Calculated properties

The 121Sb Mössbauer spectrum of orthorhombic La3SbSe6 [Cmc2_1] was studied in r2SCAN+rVV10, where its isomer shift against InSb (Sb) equals -6.62 mm/s, its quadrupole coupling (Sb) equals 2.73 mm/s, its field gradient Vzz (Sb) equals -6.23 ×10²¹ V/m² and its field gradient's asymmetry (Sb) equals 0.46.
double perovskite La2ZnTiO6 was studied in r2SCAN meta-GGA, where its mean Bader basin volume (La) equals 17.5 Å³, its mean Bader basin volume (Zn) equals 8.4 Å³, its mean Bader basin volume (Ti) equals 6.7 Å³ and its mean Bader basin volume (O) equals 12.2 Å³.
Within r2SCAN+rVV10, monoclinic Ba3AuAs [C2/m] is found to have a formation energy of -0.9 eV/atom.
Within r2SCAN+rVV10, rhombohedral Yb2PI [R-3m] is found to have a states at the Fermi level of 0.68 per eV per atom.